Within LAK on r²SCAN geometries, the nearest metal to an H on metal at an O vacancy holding one H (charge +1) in amorphous In-Zn oxide (In:Zn = 1:1) (remark: such values missed their lab check; a learned potential made the glass; some sites aren't minima in HSE06; some sites include a lasting rearrangement of the glass) is found to have a size of the quadrupole coupling C_Q of ⁶⁷Zn (mean over 14 sites where that is Zn) of 20.0 MHz, a size of the quadrupole coupling C_Q of ⁶⁷Zn (lowest of 14 sites where that is Zn) of 10.6 MHz, a size of the quadrupole coupling C_Q of ⁶⁷Zn (highest of 14 sites where that is Zn) of 31.9 MHz and a scatter (1σ) of the size of the quadrupole coupling C_Q of ⁶⁷Zn (over 14 sites where that is Zn) of 7.1 MHz.